We ran DFT-r2SCAN on grain boundary diffusion of N in bcc Ta along the Σ3(112)[1-10] symmetric tilt boundary (remark: this method missed its lab check) and found that its energy barrier for interstitial nitrogen migration parallel to [1-10] is 2.01 eV and its energy barrier for interstitial nitrogen migration parallel to [11-1] is 1.99 eV.